First-principles data

With DFT-HSE06, we obtain for Au2Al (Immm) (on the lattice of Cd2Al) a density of states within about 0.2 eV of the Fermi level of 0.305 states/eV per atom and a mean Fermi velocity of 11.52 10⁵ m/s.